DFT results

r2SCAN+rVV10 with HSE06 band edges run on cubic SrZrO₃ (100)/hexagonal WSe₂ (0001) finished: valence offset (film less substrate) = -0.862 eV, conduction offset (film less substrate) = 2.57 eV
r2SCAN+rVV10 with HSE06 band edges run on tetragonal Cu₂CdSnS₄ (001)/rock-salt LiF (100) finished: valence offset (film less substrate) = 4.28 eV, conduction offset (film less substrate) = -6.49 eV
r2SCAN+rVV10 with HSE06 band edges run on cubic C (100)/tetragonal Ba₃SiO₅ (001) finished: valence offset (film less substrate) = 0.489 eV, conduction offset (film less substrate) = 0.854 eV
r2SCAN+rVV10 with HSE06 band edges run on cubic ZnSe (110)/tetragonal Zn₃P₂ (100), coincidence cell 2 finished: valence offset (film less substrate) = -0.925 eV, conduction offset (film less substrate) = 0.245 eV
r2SCAN+rVV10 with HSE06 band edges run on hexagonal BN (0001)/rhombohedral ZrCl₂ (0001), coincidence cell 2 finished: valence offset (film less substrate) = -2.22 eV, conduction offset (film less substrate) = 1.93 eV
r2SCAN+rVV10 with HSE06 band edges run on tetragonal PrOBr (001)/orthorhombic CsPbBr₃ (010) (remark: 4f levels left out) finished: valence offset (film less substrate) = -1.98 eV, conduction offset (film less substrate) = 1.73 eV
r2SCAN+rVV10 with HSE06 band edges run on orthorhombic MgSiN₂ (120)/hexagonal AlN (101̄0), coincidence cell 2 finished: valence offset (film less substrate) = -0.0488 eV, conduction offset (film less substrate) = -0.105 eV
r2SCAN+rVV10 with HSE06 band edges run on orthorhombic perovskite NaMgF₃ (010)/monoclinic AlGa₃N₄ (010) [wurtzite (11-20)] finished: valence offset (film less substrate) = -4.25 eV, conduction offset (film less substrate) = 1.62 eV
r2SCAN+rVV10 with HSE06 band edges run on Fm-3m Ar(100) on Pnma SrCO3(101) finished: valence offset (film less substrate) = -4.27 eV, conduction offset (film less substrate) = -0.265 eV
r2SCAN+rVV10 with HSE06 band edges run on triclinic HfZrO₄ (001) [baddeleyite (001)]/tetragonal PtS (101) finished: valence offset (film less substrate) = -2.24 eV, conduction offset (film less substrate) = 1.56 eV
r2SCAN+rVV10 with HSE06 band edges run on rock-salt MgO (100)/rhombohedral Bi₂Te₂S (0001) finished: valence offset (film less substrate) = -1.01 eV, conduction offset (film less substrate) = 5.45 eV
r2SCAN+rVV10 with HSE06 band edges run on orthorhombic Ag₂SiO₃ (001)/cubic Si (110) finished: valence offset (film less substrate) = -0.980 eV, conduction offset (film less substrate) = -0.0764 eV
r2SCAN+rVV10 with HSE06 band edges run on Fm-3m LiF(100) on R-3m RbLaSe2(10-11) finished: valence offset (film less substrate) = -4.13 eV, conduction offset (film less substrate) = 4.85 eV
r2SCAN+rVV10 with HSE06 band edges run on P3221 SiO2(10-10) on R-3 ZnPdF6(01-12) finished: valence offset (film less substrate) = 0.185 eV, conduction offset (film less substrate) = 4.15 eV
r2SCAN+rVV10 with HSE06 band edges run on β-Mg₂Si (110)/cubic C (110), coincidence cell 3 finished: valence offset (film less substrate) = 0.320 eV, conduction offset (film less substrate) = -4.45 eV
r2SCAN+rVV10 with HSE06 band edges run on P63/mmc BN(0001) on I-42d CuGaS2(101) finished: valence offset (film less substrate) = -0.686 eV, conduction offset (film less substrate) = 2.65 eV
r2SCAN+rVV10 with HSE06 band edges run on P63mc PbI2(0001) [4H polytype] on R-3m RbDyO2(10-14), fit 2 (remark: 4f levels left out) finished: valence offset (film less substrate) = -1.36 eV, conduction offset (film less substrate) = -4.20 eV
r2SCAN+rVV10 with HSE06 band edges run on tetragonal MgF₂ (101)/rosiaite-type PbSb₂O₆ (112̄0) finished: valence offset (film less substrate) = -2.80 eV, conduction offset (film less substrate) = 3.62 eV
r2SCAN+rVV10 with HSE06 band edges run on rock-salt LiF (100)/chalcopyrite MgGeP₂ (001) finished: valence offset (film less substrate) = -5.78 eV, conduction offset (film less substrate) = 3.98 eV
r2SCAN+rVV10 with HSE06 band edges run on cubic NaF (100)/cubic Li₂Te (110), coincidence cell 4 finished: valence offset (film less substrate) = -5.15 eV, conduction offset (film less substrate) = 0.763 eV
r2SCAN+rVV10 with HSE06 band edges run on orthorhombic Si₂N₂O (110)/α-ZnAl₂S₄ (100) finished: valence offset (film less substrate) = -0.505 eV, conduction offset (film less substrate) = 2.73 eV
r2SCAN+rVV10 with HSE06 band edges run on rhombohedral CdCl₂ (0001)/chalcopyrite AgGaTe₂ (101) finished: valence offset (film less substrate) = -3.74 eV, conduction offset (film less substrate) = 0.0585 eV
r2SCAN+rVV10 with HSE06 band edges run on cubic SrF₂ (110)/delafossite CuCrO₂ (011̄2) finished: valence offset (film less substrate) = -4.21 eV, conduction offset (film less substrate) = 1.60 eV
r2SCAN+rVV10 with HSE06 band edges run on hexagonal GaN (101̄0)/cubic MgS (100) finished: valence offset (film less substrate) = -0.0988 eV, conduction offset (film less substrate) = -0.734 eV